crystal	space group	system	functional	result
ZrTiSi2	Pmn2_1, #31	-	PBEsol	density of states within about 0.4 eV of the Fermi level 0.363 states/eV per atom
TaVN2	Imm2, #44	-	revPBE	density of states within about 0.4 eV of the Fermi level 0.139 states/eV per atom
WAlN2	P3m1, #156	-	PBE	density of states within about 0.4 eV of the Fermi level 0.552 states/eV per atom
NiAuMg2	P4/mmm, #123	-	r2SCAN	density of states within about 0.4 eV of the Fermi level 0.455 states/eV per atom
rutile VO2	-	-	PBE	density of states within about 0.4 eV of the Fermi level 0.521 states/eV per atom; spin polarisation near the Fermi level 79.47 %; largest spin moment on one atom 0.900 μB
TcNi	P4/nmm, #129	2/2 superlattice	PBE	density of states within about 0.4 eV of the Fermi level 1.281 states/eV per atom; Drude plasma energy (mean over directions) 6.862 eV; Drude plasma energy (in the basal plane) 7.325 eV; Drude plasma energy (along c) 5.827 eV; resistivity times mean free path, ρλ (mean over directions) 4.573 10⁻¹⁶ Ω m²; resistivity times mean free path, ρλ (in the basal plane) 4.109 10⁻¹⁶ Ω m²
MnFeCoNi	Pmmm, #47	2/2 superlattice	PBEsol	density of states within about 0.4 eV of the Fermi level 1.193 states/eV per atom; spin polarisation near the Fermi level -20.08 %; largest spin moment on one atom 2.893 μB
AgCu2Sn	P3m1, #156	-	LAK	density of states within about 0.4 eV of the Fermi level 0.303 states/eV per atom
Mn2NiCuSb2	P-4m2, #115	-	PBEsol	density of states within about 0.4 eV of the Fermi level 0.391 states/eV per atom; spin polarisation near the Fermi level -4.93 %; largest spin moment on one atom 3.805 μB
WMoCSi	P3m1	-	r2SCAN+rVV10	density of states within about 0.4 eV of the Fermi level 0.393 states/eV per atom
ZrSnS2SeTe	P3m1, #156	2/2 superlattice	PBE+D3(BJ)	density of states within about 0.4 eV of the Fermi level 0.233 states/eV per atom
Ta2W2CN	P2/m, #10	-	r2SCAN	density of states within about 0.4 eV of the Fermi level 0.441 states/eV per atom